First-principles data

* a-Y2O3, Al_i defect, mean over sites: hybrid DFT (HSE06) (remark: this method missed its lab check; a learned potential made the glass) vertical level position in the gap measured from EV, charge change +2 to +3 2.27 eV, +2 → +3 charge transition level below the conduction band bottom, atoms fixed in the relaxed structure of charge state +2 2.85 eV, vertical level position in the gap measured from EV, charge change +1 to +2 1.95 eV, +1 → +2 charge transition level below the conduction band bottom, atoms fixed in the relaxed structure of charge state +1 3.20 eV
* a-Ta21.3Zr6.8Nb1.5O70.5: r2SCAN+rVV10 (remark: a learned potential made the glass) mass density ρm 6.88 g cm⁻³